{"formula": "amorphous SiO₂ with a surface OH density of 4.1 nm⁻²", "case": "etch step (*O)SiF3 + NH3(g) → *OH + SiF3(NH2)(g) (NH3 breaking the last Si-O back bond; once the site has reacted with 2 HF), at the silicon atom originally bound to fluorine at 1.56, 1.57 and 1.57 Å and to oxygen at 1.60 Å, with the 1.60 Å bond being cleaved, 1.45 nm² slab model", "xc": "r²SCAN+rVV10", "remark": "one patch of a glass that a learned potential made; one site of one small amorphous model; the surface is metastable, as it has a lower form; so low a frequency is only rough", "lower limit of the transition-state imaginary vibrational frequency [cm⁻¹]": 199}